compound & space group & system & functional & remark & defect formation enthalpy ΔH$_{f}$ [eV] \\
\hline
CaScSb & P4/nmm & neutral antisite Sc on the Ca sublattice ($\mathrm{Sc_{Ca}}$), 24-atom cell, from the pure elements & HSE & doubtful: it includes the strain energy of another functional's geometry & 0.39 \\
Pt2Cu & P3m1 & neutral Cu vacancy (next to 5 Cu and 7 Pt), 36-atom cell, Pt-rich & PET-MAD-S 1.6 (machine-learned potential) & - & 0.87 \\
InAlP$_{2}$ & Aem2 & neutral native Al interstitial ($\mathrm{Al_{i}}$), 32-atom cell, from the pure elements & optB88-vdW & doubtful: it includes the strain energy of another functional's geometry & 3.56 \\
nordenskiöldine (CaB$_{2}$SnO$_{6}$) & - & neutral Ca monovacancy ($\mathrm{V_{Ca}}$), 40-atom cell, from the pure elements & r²SCAN & - & 11.91 \\